Computed values

Within GGA-PBEsol, a neutral As vacancy in AlAs (Pa-3) (32-atom cell) is found to have an average outward breathing displacement of the defect's nearest neighbours of -0.257 Å and a maximum atomic displacement in the host lattice of 0.714 Å. A neutral Al vacancy in MgAl2S2Se2 (I41md) (28-atom cell) was studied in GGA-PBEsol, where its average outward breathing displacement of the defect's nearest neighbours equals 0.104 Å and its maximum atomic displacement in the host lattice equals 0.306 Å. A neutral Ga vacancy defect in Cu<sub>2</sub>GaBSe<sub>4</sub> (I-4, no. 82) (32-atom cell) was studied in DFT-LDA, where its average outward breathing displacement of the defect's nearest neighbours equals -0.163 Å and its maximum atomic displacement in the host lattice equals 0.166 Å. Neutral Te on the Pd site in PdTeSe (P3m1, no. 156) (27-atom cell) was studied in GGA-PBEsol, where its average outward breathing displacement of the defect's nearest neighbours equals 0.234 Å and its maximum atomic displacement in the host lattice equals 0.285 Å. A neutral Na vacancy (6-fold site) in Na3AlGeSe (Cc) (24-atom cell) was studied in GGA-PBEsol, where its average outward breathing displacement of the defect's nearest neighbours equals 0.043 Å and its maximum atomic displacement in the host lattice equals 0.442 Å. Within r²SCAN, a neutral Mg vacancy defect in wurtzite MgO (P6<sub>3</sub>mc, no. 186) (48-atom cell) is found to have an average outward breathing displacement of the defect's nearest neighbours of 0.216 Å and a maximum atomic displacement in the host lattice of 0.237 Å. Within r²SCAN, a neutral W vacancy defect in WAl<sub>5</sub> (P6<sub>3</sub>22, no. 182) (48-atom cell) is found to have an average outward breathing displacement of the defect's nearest neighbours of 0.001 Å and a maximum atomic displacement in the host lattice of 0.059 Å. A neutral Ti vacancy defect in Zr<sub>3</sub>TiN<sub>4</sub> (Pm-3m, no. 221) (32-atom cell) was studied in r²SCAN, where its average outward breathing displacement of the defect's nearest neighbours equals 0.149 Å and its maximum atomic displacement in the host lattice equals 0.149 Å. Within GGA-PBEsol, a neutral Zn vacancy defect in Be<sub>3</sub>ZnO<sub>3</sub>Se (Pm, no. 6) (32-atom cell) is found to have an average outward breathing displacement of the defect's nearest neighbours of 0.136 Å and a maximum atomic displacement in the host lattice of 0.303 Å. A neutral Ge vacancy (site 1 of 3) in Ge3Si5 (R3m) (32-atom cell) was studied in GGA-PBEsol, where its average outward breathing displacement of the defect's nearest neighbours equals -0.209 Å and its maximum atomic displacement in the host lattice equals 0.215 Å. Within GGA-PBEsol, a neutral In vacancy defect in zincblende InN (32-atom cell) is found to have an average outward breathing displacement of the defect's nearest neighbours of 0.230 Å and a maximum atomic displacement in the host lattice of 0.230 Å. A neutral Sn-on-Zr antisite (site 2 of 2) in Ca3Zr3Sn2C2 (P-4m2) (30-atom cell) was studied in GGA-PBEsol, where its average outward breathing displacement of the defect's nearest neighbours equals 0.015 Å and its maximum atomic displacement in the host lattice equals 0.126 Å. Within GGA-PBEsol, a neutral W vacancy defect in TaWSi<sub>4</sub> (Cmmm, no. 65) (36-atom cell) is found to have an average outward breathing displacement of the defect's nearest neighbours of -0.059 Å and a maximum atomic displacement in the host lattice of 0.084 Å. Within GGA-PBEsol, a neutral Li vacancy defect (site 2 of 2) in Li<sub>3</sub>BS<sub>3</sub> (Pnma, no. 62) (28-atom cell) is found to have an average outward breathing displacement of the defect's nearest neighbours of 0.022 Å and a maximum atomic displacement in the host lattice of 0.116 Å. A neutral C vacancy defect (next to 6 Ta) in Ta<sub>3</sub>NbC<sub>4</sub> (Pm-3m, no. 221) (32-atom cell) was studied in GGA-PBE, where its average outward breathing displacement of the defect's nearest neighbours equals 0.061 Å and its maximum atomic displacement in the host lattice equals 0.061 Å. Within r²SCAN, a neutral P vacancy (site 1 of 5) in Ga2Al3P5 (Cm) (30-atom cell) is found to have an average outward breathing displacement of the defect's nearest neighbours of -0.185 Å and a maximum atomic displacement in the host lattice of 0.210 Å. Within r²SCAN, a neutral Hf vacancy defect (site 1 of 2) in Hf<sub>3</sub>CN<sub>2</sub> (C2/m, no. 12) (30-atom cell) is found to have an average outward breathing displacement of the defect's nearest neighbours of 0.112 Å and a maximum atomic displacement in the host lattice of 0.129 Å. Within GGA-PBEsol, a neutral O vacancy defect (site 1 of 3) in LaYO<sub>3</sub> (C2/m, no. 12) (30-atom cell) is found to have an average outward breathing displacement of the defect's nearest neighbours of 0.018 Å and a maximum atomic displacement in the host lattice of 0.100 Å. A neutral As vacancy defect (site 1 of 3) in Al<sub>5</sub>PAs<sub>3</sub>Sb (R3m, no. 160) (70-atom cell) was studied in GGA-PBEsol, where its average outward breathing displacement of the defect's nearest neighbours equals -0.375 Å and its maximum atomic displacement in the host lattice equals 0.795 Å. Within GGA-PBEsol, a neutral N vacancy (next to 6 In) in YIn2N3 (P-3m1) (24-atom cell) is found to have an average outward breathing displacement of the defect's nearest neighbours of -0.001 Å and a maximum atomic displacement in the host lattice of 0.010 Å. Within GGA-PBE, a neutral Ge vacancy defect (next to 4 Sn) in SnGe (P2<sub>1</sub>/m, no. 11) (24-atom cell) is found to have an average outward breathing displacement of the defect's nearest neighbours of -0.429 Å and a maximum atomic displacement in the host lattice of 1.064 Å. A neutral P vacancy (site 1 of 3) in Al2PAs (Cm) (36-atom cell) was studied in r²SCAN, where its average outward breathing displacement of the defect's nearest neighbours equals -0.159 Å and its maximum atomic displacement in the host lattice equals 0.410 Å. Neutral Zn on the Cd site in ZnCd<sub>3</sub>S<sub>4</sub> (P-43m, no. 215) (32-atom cell) was studied in GGA-PBE, where its average outward breathing displacement of the defect's nearest neighbours equals -0.163 Å and its maximum atomic displacement in the host lattice equals 0.163 Å. Within GGA-PBEsol, a neutral Ir vacancy defect in Li<sub>2</sub>IrIn (F-43m, no. 216) (32-atom cell) is found to have an average outward breathing displacement of the defect's nearest neighbours of 0.020 Å and a maximum atomic displacement in the host lattice of 0.088 Å.